PET-OMAD-S (machine-learned potential) gives the Nb-Rh-Al compound NbRh2Al5 (space group Cm) an E_f of -0.51 eV/atom.

BEEF-vdW gives InB3NP3 (space group Pm) an E_f of 0.04 eV/atom.

MACE-MPA-0 (machine-learned potential) gives Sr2UP2O10 (space group C2/m) an E_f of -3.02 eV/atom.

DFT-PBEsol predicts that Rb2SeI6 (space group Fm-3m) has an E_f of -0.90 eV/atom.

PET-MAD-S 1.6 (machine-learned potential) gives silver antimonide (Ag4Sb) (space group C2/m) an E_f of 0.05 eV/atom.

rev-vdW-DF2 gives C5FeSe5 (space group C2/c) (remark: doubtful: it includes the strain energy of another functional's geometry) an E_f of 1.00 eV/atom.

TM gives Ti2Co3Al (space group P4/mmm) (remark: doubtful: it includes the strain energy of another functional's geometry) an E_f of -0.50 eV/atom.

optB88-vdW gives magnesium mercury sulfide (Mg3HgS4) (space group P-43m) an E_f of -1.30 eV/atom.

DFT-HSE06 predicts that Pb4Zn2Se5Te (space group P3m1) (remark: doubtful: it includes the strain energy of another functional's geometry) has an E_f of -0.51 eV/atom.

DFT-r2SCAN predicts that cobalt copper antimonide (CoCuSb3) (space group P63mc) has an E_f of 0.13 eV/atom.

DFT (LDA) gives magnesium bismuth oxide (MgBi2O6) (space group C2/m) (remark: doubtful: it includes the strain energy of another functional's geometry) an E_f of -1.39 eV/atom.

optB88-vdW gives W4Ru2CoCu (space group Amm2) (remark: doubtful: it includes the strain energy of another functional's geometry) an E_f of 0.13 eV/atom.